Calculated properties

interstitial hydrogen near the interface between amorphous Al2O3 and the underlying amorphous InGaZnO4, 1.7 Å into the amorphous InGaZnO4 from interface 1, bonded to 1 O at charge +1, bonded to 2 In at charge -1
functional: DFT-HSE06
remark: one site in one model
spin-only total magnetic moment of the supercell, charge state +1: 0.00 μB
shortest bond length of the H atom, to O, charge state +1: 0.963 Å
IAO partial charge on H (charge state +1): 0.37 e

SiClF3* -> SiF3* + Cl* on PtSi(011) with Si termination, in the b < a < c setting
functional: harmonic transition-state theory on r2SCAN+rVV10//rev-vdW-DF2
remark: the same calculation in rev-vdW-DF2 missed its lab check on barriers
log10 of the rate constant of the forward reaction in s⁻¹ at 200 °C: 6.4
log10 of the rate constant of the forward reaction in s⁻¹ at 300 °C: 7.4
log10 of the rate constant of the forward reaction in s⁻¹ at 400 °C: 8.1
base-10 logarithm of the per-site reverse rate constant in s⁻¹ at 300 °C and unit coverages: -5.6
log10 of the reactive sticking coefficient at 300 °C: -5.8

gaseous Os3(CO)12 in the saturated vapor over solid Os3(CO)12, molecular crystal, space group P21/c, 4 formula units per primitive cell
functional: r2SCAN-D4//rev-vdW-DF2
remark: the same calculation in rev-vdW-DF2 missed its lab check on differences between like compounds; melting and decomposition are ignored; this method overstates metal-organics' vapor pressures, on average over tenfold
mol. frac. at temp. where VP is 1 Torr: 1

low-density a-InGaZnO4 (ρ = 4.75 g/cm³), Zn atom (neighbours O at 1.85, 1.90 and 1.94 Å; nearest metal Ga at 2.99 Å; 2.65 Å from the defect) at interstitial H (charge +1; as a hydroxyl; nearest metals Ga at 2.4 Å, Zn at 2.5 Å, Zn at 2.7 Å, Zn at 2.7 Å and Zn at 3.2 Å)
functional: LAK ΔSCF on r2SCAN geometries
remark: not checked against measurements; a learned potential made the glass; without the cell's charged background, about 0.2 eV higher per unit of positive charge
Zn 2p BE shift vs. mean Zn BE of the defect-free film: 0.90 eV

neutral V atom interacting with a neutral Os atom in vacuum, lowest electronic state found, relative to the separate atoms
functional: scalar-relativistic CCSD(T)
remark: not checked against measurements; lacks spin-orbit coupling, which matters here
E_int at R = 1.6 Å: -0.834 eV

aqueous equilibrium [Sb(OH)3] + H3PO4 + H2O ⇌ [Sb(H2PO4)(OH)2(H2O)2], ligand, in any protonation state: phosphate
functional: ωB97M-V/C-PCM//B3LYP-D4 with no outer waters
remark: not checked against measurements, and ωB97M-V/SMD's mean absolute error on binding constants is 8.1 log units
logarithm of the equilibrium constant (log_10 K) at 25 °C: 3.4

GaN (wurtzite), Y content 8.33% of cation sites, (0001) film at +1% biaxial strain, one quasi-random Ga44Y4N48 cell, uniform polarization reversal through the layered hexagonal structure
functional: DFT-PBEsol
remark: not checked against measurements
energy barrier to polarisation reversal, ΔEb: 436.3 meV per formula unit
reaction energy of polarization switching, E_final − E_initial, without dopant rearrangement: 0.3 meV per formula unit

OH-terminated m-HfO2(-111) (terminal OH: 2.3 nm⁻², bridging OH: 2.3 nm⁻²), F atom (bonded to Hf, and to Hf of the surface; one of 2 alike) of intact adsorbed HfF4, coverage 0.76 per nm²
functional: r2SCAN ΔSCF on r2SCAN+rVV10 geometries
remark: not checked against measurements
ΔBE(F 1s) vs. F bonded to Hf in HfF4(g): -2.05 eV
F 1s initial-state shift vs. Hf-bound F in HfF4(g): -0.50 eV
electronic relaxation part of the fluorine 1s XPS shift, referenced to F attached to Hf in HfF4 vapour: -1.55 eV

wurtzite GaN (space group P63mc), As on N's site next to interstitial F, charge -1, atom: Ga with 1 F at 1.87 Å, 3 N at 2.00 to 2.02 Å and 1 As at 2.24 Å, 1.9 Å from the defect
functional: DFT-r2SCAN
ground-state q_Bader(Ga): 1.52 e
shift in the QTAIM atomic charge of Ga from its value in the defect-free crystal: -0.09 e

Ir5Sn7 (space group I4mm), r2SCAN structure
functional: LAK + Boltzmann transport with a constant mean free path
remark: not checked against measurements
relative resistivity change in a transverse magnetic field (orbital effect, averaged over three axes, B times mean free path of 100 T nm): 0.72 %
relative resistivity change in a transverse magnetic field (orbital effect, averaged over three axes, B times mean free path of 1000 T nm): 14 %
relative resistivity change from orbital motion in a longitudinal magnetic field, averaged over three axes at Bℓ = 100 T nm: 0.37 %
relative resistivity change from orbital motion in a longitudinal magnetic field, averaged over three axes at Bℓ = 1000 T nm: 9.5 %

bcc Mo(110) / one sheet of graphene / bcc Mo(110) junction, listed from the bottom up, matched at 6:8:6 surface cells, strained by up to 2.3%, each crystal's close-packed rows turned from the last one's by 7° then 7°, taking the sheet's zigzag rows
functional: PBEsol + Landauer transport
remark: the same calculation in r2SCAN missed its lab check on sharp joins of pure metals; an idealized interface; a layer is distorted or partly rebuilt
resistance-area product: 2.67 fΩ m²
electron reflection coefficient R (mean): 76.4 %
conductance per area from the Landauer formula: 0.2858 ×10¹⁵ S/m²

gas-phase reaction GaH2Br → GaH + HBr
functional: ωB97M(2)//PBE0-D3(BJ)
remark: not checked against measurements
enthalpy of activation at 298 K (one step): 222.7 kJ/mol

m-ZrO2(-111) hydroxylated with 4.5 bridging OH nm⁻², tricarbonyl(trimethylenemethane)ruthenium adsorbed on a full inhibitor layer of butylphosphonic acid (bound by BuPO3H2 + OH* → PC4H10O3* + H2O; 4.5 per nm²), 1.33 nm² cell, gas at 10 Pa
functional: transition-state theory on optB88-vdW//r2SCAN+rVV10
remark: not checked against measurements; the reference layer relaxed to a lower form; with estimated vibrations
log10(equilibrium coverage) of the molecularly adsorbed species at 250 °C, as a fraction of sites and with reactions neglected: -6.8

HfO2 (Pbcn, SG 60) with cerium at 6.25% of cation sites, clamped to the polar phase's (001) plane at +2% biaxial strain, in its own lowest orientation, one quasi-random Hf30Ce2O64 cell
functional: r2SCAN+rVV10
cell volume divided by the number of cation sites: 38.09 Å^3
σ∥ (mean in-plane stress, tensile positive): 11.4 GPa

gas-phase reaction TaCl4(NEt2) → TaHCl4 + EtN=CHMe
functional: transition-state theory on r2SCAN-D4//PBE0-D3(BJ)
remark: not checked against measurements; the saddle lies below the separated products
log10(k∞/s⁻¹) at 200 °C: -6.4
log10(k∞/s⁻¹) at 300 °C: -3.0
log10(k∞/s⁻¹) at 400 °C: -0.5

neutral S atom interacting with a neutral Cu atom in vacuum, lowest electronic state found, relative to the separate atoms
functional: scalar-relativistic MP2
remark: not checked against measurements
E_int at R = 1.2 Å: 21.42 eV
E_int at R = 1.3 Å: 12.20 eV
E_int at R = 1.4 Å: 6.119 eV
E_int at R = 1.5 Å: 2.187 eV
E_int at R = 1.6 Å: -0.245 eV
E_int at R = 1.8 Å: -2.440 eV

neutral La atom interacting with a neutral Hg atom in vacuum, lowest electronic state found, relative to the separate atoms
functional: scalar-relativistic PBE0
remark: not checked against measurements
E_int at R = 0.4 Å: 9387.7 eV
E_int at R = 0.45 Å: 6582.2 eV
E_int at R = 0.5 Å: 4769.8 eV
E_int at R = 0.6 Å: 2637.0 eV
E_int at R = 0.7 Å: 1521.2 eV
E_int at R = 0.8 Å: 922.8 eV

AlI3 adsorbed on Cu(111)
functional: r2SCAN+rVV10//rev-vdW-DF2
remark: the same calculation in rev-vdW-DF2 missed its lab check
adsorption energy E_ads (negative = bound): -2.89 eV
E_form (ref. Al(s), HI(g), H2(g)): -5.73 eV

hafnon (HfSiO4), H_i center, net spin 1 μB at charge 0 and 0 μB at charge -1
functional: DD-r2SCAN
remark: one charge is never the lowest (negative U); one vibration describes it poorly; such values missed their lab check
electron–phonon coupling strength (Huang–Rhys factor) in charge state 0, from the geometry of charge state -1: 51
effective phonon energy ħΩ in charge state 0, along the 0/-1 configuration coordinate: 39 meV
electron–phonon coupling strength (Huang–Rhys factor) in charge state -1, from the geometry of charge state 0: 53
effective phonon energy ħΩ in charge state -1, along the 0/-1 configuration coordinate: 50 meV
PL band width W(0 K) for electron capture by the 0 state: 0.85 eV
emission FWHM at 0 K for hole capture in charge state -1: 0.67 eV

Cu2O(100) with 5.6 bridging OH/nm² (model of native copper oxide), reaction O-H* + MoCl5 → O-MoCl4* + HCl at a full inhibitor layer of (dimethylamino)trimethylsilane (bound by SiMe3(NMe2) + H* → SiC3H9* + C2H7N; 2.8 per nm²), 1.43 nm² cell, gas at 10 Pa
functional: transition-state theory on optB88-vdW//r2SCAN+rVV10
remark: not checked against measurements; an unconfirmed saddle; its electronic state is in doubt; the adsorbed precursor is ionized, so this holds only at about one per cell; with estimated vibrations
log10 of the site-normalized net reaction rate in s⁻¹ at 250 °C, with competing channels neglected: -13.4
log10 of the site-normalized net reaction rate in s⁻¹ at 400 °C, with competing channels neglected: -10.4
log10 of the site-normalized net reaction rate in s⁻¹ at 550 °C, with competing channels neglected: -8.5

amorphous In-Ga oxide (In:Ga = 3:1), In atom (bonded to 5 O and 1 H; to 6 O without the defect; 2.25 Å from the defect) at an O vacancy holding one H (charge -1; as H on metal; the missing O was bonded to 3 In and 1 Ga; nearest metals Ga at 1.6 Å, In at 2.3 Å, In at 2.6 Å, In at 3.0 Å and In at 3.6 Å)
functional: DFT-r2SCAN
remark: not checked against measurements; a learned potential made the glass; it may ionize in a larger cell; metals trap two of the electrons, and in HSE06 such forms are almost never as stable as charge +1; without the cell's charged background, about 0.2 eV higher per unit of positive charge; with the core hole its sign may differ
initial-state In 1s core-level shift (CLS) from the mean In binding energy in the defect-free film: 0.08 eV
In 1s BE shift (initial state only, same atom, defective minus pristine): -0.20 eV

Cl(ads) on bare TaC(100), atomic adsorption, coverage 0.78 per nm²
functional: vdW-DF2
shortest Cl(adsorbate)-Ta(surface) bond length: 2.45 Å

substitutional Ge at the Ir site 0.8 Å below the Si-terminated IrSi(011) surface, axes b < a < c, Ge relaxes off the site
functional: r2SCAN+rVV10 on rescaled rev-vdW-DF2 geometries
remark: the same calculation in rev-vdW-DF2 missed its lab check on pure metals; metastable, as the impurity lies lower away from the site
ΔE_sub (Ge from Ge(s), Ir to Ir(s)): 0.94 eV

COOH on the Si-terminated (111) surface of C54-phase TiSi2
functional: rev-vdW-DF2
remark: this method missed its lab check
formation energy referenced to gas-phase H2O, CH4 and H2: 1.74 eV